r²SCAN+rVV10 gives LuHfPO2 (space group P3m1) a formation energy of -2.97 eV per atom.
r²SCAN+rVV10 gives Ba2Sr2AsPH2 (space group P2_1/m) a formation energy of -1.10 eV per atom.
r²SCAN+rVV10 predicts that Mg2Ti6Zn (space group I4/mmm) has a formation energy of -0.02 eV per atom.
DFT-HSE06 gives CuScTe2 (space group P3m1) a formation energy of -0.96 eV per atom.
HSE06+D3 predicts that SnGe2N4 (space group R-3m) has a formation energy of -0.06 eV per atom.
DFT-r2SCAN gives Lu4Zr3O12 (space group P-1) a formation energy of -3.82 eV per atom.
r²SCAN+rVV10 predicts that BaAlGe (space group P-6m2) has a formation energy of -0.59 eV per atom.
DFT-r2SCAN gives aluminum (space group P6_3/mmc) a formation energy of 0.00 eV per atom.
r²SCAN+rVV10 gives Cu2Ge3As2Te2 (space group Imm2) a formation energy of -0.06 eV per atom.
DFT-r2SCAN gives TiW3 (space group Fm-3m) a formation energy of -0.04 eV per atom.
In experiments on (SF3)(BF4) (phase not stated), the formation enthalpy is -2025 kJ/mol, or -2.332 eV/atom (298 K). r²SCAN+rVV10 gives (SF3)(BF4) (space group P212121) a formation energy of -2.37 eV per atom.
DFT-r2SCAN gives SrNb2CN2 (space group P63/mmc) a formation energy of -1.01 eV per atom.
DFT-HSE06 gives FrNb3O8 (space group P21/m) a formation energy of -2.65 eV per atom.
DFT-PBEsol predicts that IrZn5 (space group P3m1) has a formation energy of -0.18 eV per atom.
HSEsol predicts that NdWN3 (space group Pna2_1) has a formation energy of -1.08 eV per atom.
r²SCAN+rVV10 predicts that silver zinc tin sulfide (space group Pm) has a formation energy of -0.42 eV per atom.
r²SCAN+rVV10 gives Ag3NbSe4 (space group P-43m) a formation energy of -0.44 eV per atom.
r²SCAN+rVV10 gives barium zinc germanate (space group P6_3) a formation energy of -2.30 eV per atom.
r²SCAN+rVV10 predicts that CaGa2As2 (space group R-3m) has a formation energy of -0.77 eV per atom.
DFT-r2SCAN gives Ti4VC4 (space group C2/m) a formation energy of -0.88 eV per atom.
DFT-HSE06 predicts that MgZnS2 (space group R3m) has a formation energy of -1.26 eV per atom.
DFT-r2SCAN gives monoclinic lanthanum oxyorthosilicate a formation energy of -3.60 eV per atom.
r²SCAN+rVV10 predicts that Cs2NiSe16 (space group P-4b2) has a formation energy of -0.34 eV per atom.
DFT-r2SCAN predicts that YSb3Te7Se2 (space group C222_1) has a formation energy of -0.41 eV per atom.
DFT-r2SCAN gives GaAlP2 (space group Pna2_1) a formation energy of -0.62 eV per atom.
DFT-r2SCAN predicts that Ti2NbB6 (space group P6/mmm) has a formation energy of -1.01 eV per atom.
DFT-r2SCAN predicts that Nb2N3 (space group Pnma) has a formation energy of -1.13 eV per atom.
r²SCAN+U predicts that Co3Mn7O11 (space group P2_1) has a formation energy of -1.70 eV per atom.
DFT-r2SCAN predicts that NdGd3Ge4O14 (space group R-3m) has a formation energy of -2.75 eV per atom.
DFT-r2SCAN gives Ni2Cu3Zn4Ga (space group P4/mmm) a formation energy of -0.19 eV per atom.
HSE06+D3 gives HfGe2N4 (space group R-3m) a formation energy of -0.66 eV per atom.
DFT-r2SCAN predicts that Sn18Ge5 (space group I-43m) has a formation energy of 0.11 eV per atom.